Calculated properties

Crystal	Symmetry	Case	Functional	Remark	Result
monoclinic hafnia	-	Zr_Hf-F_i pair	PBE0	Zr_Hf–F_i can rearrange into a lower defect; F_i can rearrange into a lower defect	complex binding energy (Zr_Hf⁰ + F_i⁻ -> (Zr_Hf-F_i)⁻, energy cost of separating the pair) 0.06 eV
Bi2SeS2	Immm	(010) surface, ending in Bi2SeS2 over Bi2SeS2	r2SCAN+rVV10	-	isotropic surface stress f (tensile positive) 0.0 N/m